crystal  symmetry  case  theory  remark  result
MgO6Ti2V  R3, #146  -  r²SCAN+U and HSE06  signs depend on the cell's orientation  piezoelectric strain coefficient (d11) 1.5 pC/N; piezoelectric strain coefficient (d14) 0.6 pC/N; piezoelectric strain coefficient (d15) 29.5 pC/N; piezoelectric strain coefficient (d22) 4.9 pC/N; piezoelectric strain coefficient (d31) 0.4 pC/N; piezoelectric strain coefficient (d33) 6.0 pC/N
CdGeN2 (cadmium germanium nitride)  I-42d, #122  free holes  HSE06 with spin–orbit coupling  -  Seebeck coefficient at 600 K (doping 1e+18 per cm³) 793 μV/K; Seebeck coefficient at 600 K (doping 1e+19 per cm³) 595 μV/K; Seebeck coefficient at 600 K (doping 1e+20 per cm³) 399 μV/K; Seebeck coefficient at 600 K (doping 1e+21 per cm³) 214 μV/K